layer of N adatoms on the (110) surface of RuAl with mixed Al-Ru termination, periodic surface cell of 1.01 square nanometres by rev-vdW-DF2 (remark: the surface itself rearranges) -> work function of the adsorbate-covered surface at 11.8 per nm² 4.50 eV, mean Bader charge per adsorbate at 11.8 per nm² -1.62 e
bare Nb(110) following oxygen adsorption, 3.3 × 10¹⁴ cm⁻² O added, in-plane supercell area: 0.92 nm2 by RPBE//r2SCAN+rVV10 (remark: r2SCAN+rVV10 missed its lab check on level shifts) -> E_vac − E_F 4.13 eV, Φ(modified) − Φ(unmodified) -0.25 eV
hexagonal tantalum nitride (TaN) (space group No. 187), suspended (0001)-oriented film, 3.03 nm in thickness,, 21-layer slab, Ta-terminated on both sides by PBEsol on rescaled r2SCAN geometries (remark: this method missed its lab check on elements' work functions) -> electron work function 5.17 eV
tetragonal diplatinum silicide (Pt2Si) (space group No. 139), suspended (101)-oriented film, 0.33 nm in thickness,, 3 atomic planes, both surfaces ending in Pt 0.82 Å above the adjacent Si plane as cut by RPBE on rescaled r2SCAN geometries (remark: this method missed its lab check on elements' work functions) -> electron work function 5.10 eV
bare Co(0001) following chlorine adsorption, 6.3 × 10¹⁴ cm⁻² Cl added, in-plane supercell area: 0.63 nm2 by r2SCAN+rVV10 (remark: this method missed its lab check on level shifts) -> E_vac − E_F 5.13 eV, Φ(modified) − Φ(unmodified) 0.06 eV
bare Mo(100) following bromine adsorption, 5.1 × 10¹⁴ cm⁻² Br added, in-plane supercell area: 0.79 nm2 by RPBE//r2SCAN+rVV10 (remark: r2SCAN+rVV10 missed its lab check on level shifts; r2SCAN+rVV10's magnetism here may be an artefact) -> E_vac − E_F 4.37 eV, Φ(modified) − Φ(unmodified) 0.46 eV
cubic cobalt disilicide (CoSi2) (space group No. 225), suspended (110)-oriented film, 1.13 nm in thickness,, 6 atomic layers thick, top surface covered by an ordered nitrogen overlayer at 5 atoms nm⁻² by r²SCAN (remark: this method missed its lab check on elements' work functions; the adsorbed layer is unstable against desorbing as molecules) -> average work function of the top and bottom surfaces 5.26 eV
bare Ru(10-10) following bromine adsorption, 6.5 × 10¹⁴ cm⁻² Br added, in-plane supercell area: 0.92 nm2 by RPBE//r2SCAN+rVV10 (remark: r2SCAN+rVV10 missed its lab check on level shifts; r2SCAN+rVV10's magnetism here may be an artefact) -> E_vac − E_F 4.47 eV, Φ(modified) − Φ(unmodified) -0.10 eV
initially bare Ag(111), after adsorbing 4.6 Br per nm², 0.86 nm² cell by rev-vdW-DF2//r2SCAN+rVV10 (remark: r2SCAN+rVV10 missed its lab check on level shifts) -> E_vac − E_F 5.55 eV, Φ(modified) − Φ(unmodified) 0.82 eV
adlayer of Cp on Si/Ti-terminated Ti5Si3(0001), periodic surface cell of 1.44 square nanometres by rev-vdW-DF2 (remark: the program warned about an electronic state) -> work function of the adsorbate-covered surface at 0.7 per nm² 4.17 eV, mean Bader charge per adsorbate at 0.7 per nm² -0.69 e, work function of the adsorbate-covered surface at 1.4 per nm² 3.88 eV
hexagonal molybdenum phosphide (MoP) (space group No. 187), suspended (11-20)-oriented film, 1.13 nm in thickness,, 7 atomic layers thick, top surface covered by an ordered fluorine overlayer at 5.6 atoms nm⁻² by RPBE on rescaled r2SCAN geometries (remark: this method missed its lab check on elements' work functions) -> average work function of the top and bottom surfaces 5.20 eV
hexagonal titanium (Ti) (space group No. 194), suspended (0001)-oriented film, 0.7 nm in thickness,, number of atomic layers N = 3 by RPBE on rescaled r2SCAN geometries (remark: this method missed its lab check on elements' work functions) -> electron work function 4.09 eV